Simulation summary

Compound & Symmetry & Case & Method & Remark & Result & experimental value \\
\hline
Al4Sr & - & film, in (100) orientation,, ~11 Å thick, outermost Al replaced by Ga & DFT-PBEsol & - & work function 3.70 eV & - \\
ordered Ga0.2Al0.8Sb & Imm2 & (010)-oriented surface, film thickness 10.9 Å & rev-vdW-DF2 & - & calculated smallest valence-to-conduction band gap at the same k-point 1.138 eV & Ga0.2Al0.8Sb (alloy, F-43m): band gap 1.49 eV (300 K, cast ingot, p-type 8.6e17 to 2.8e18 cm-3, optical) \\
Ga3Te2Se & - & freestanding sheet & DFT-PBEsol & - & a-axis length 3.970 Å; lattice constant b 22.97 Å; mean nearest-neighbour distance 2.503 Å; separation of the outermost nuclei along the surface normal 5.506 Å; average nearest-neighbor distance around Se (CN = 3) 2.498 Å & - \\
CsCl-type AlIr & - & - & RPBE & doubtful & DOS within ~0.4 eV of E_F 0.254 states/eV per atom & - \\
kesterite-type SnZnCu2S4 & - & neutral copper monovacancy (VCu) (site 2 of 2), 32-atom simulation cell & DFT-r2SCAN & - & calculated largest gap near E_F 0.783 eV; calculated ε(lowest unoccupied) − ε(highest occupied) 0.000 eV & - \\
Li2SbNbO6 & Amm2 & (010)-oriented surface, film thickness 10.0 Å & PW91 & - & EA 6.23 eV & - \\
Sn4Ge3Si5 & Cm & neutral germanium monovacancy (VGe) (next to 3 Si and 1 Sn), 36-atom simulation cell & DFT-r2SCAN & - & calculated ε(lowest unoccupied) − ε(highest occupied) 0.000 eV & - \\
ordered Hf0.5Ti0.5N & P4/mmm & neutral titanium monovacancy (VTi), biaxially strained by +2% in the (001) plane, supercell of 32 atoms, pure-element chemical potentials & DFT-PBEsol & - & energy of formation 2.83 eV & - \\
ordered Hf0.25Ti0.5Zr0.25S2 & P2/m & arsenic-for-sulfur substitution (AsS) (next to 2 Hf and 1 Ti), dopant: As, 6.25% & PBE+D3(BJ) & - & a-axis length 6.047 Å; lattice constant b 3.491 Å; lattice constant c 11.19 Å; average distance from the impurity site to the 3 nearest atoms 2.651 Å; change in average atomic volume -1.095 % & - \\
Cu4SeSO10 & Cm & - & DFT-PBE & - & net spin moment 0.03 μ_B/atom & - \\
CrVTe3 & R-3 & - & LAK & doubtful: it includes the strain energy of another functional's geometry & alloy formation enthalpy from the R-3 parent compounds V2Te3 and Cr2Te3 28.95 meV atom⁻¹ & - \\
monoclinic BiBaO3 & C2/m & - & DFT-PBE & - & DOS within ~0.4 eV of E_F 0.077 states/eV per atom & - \\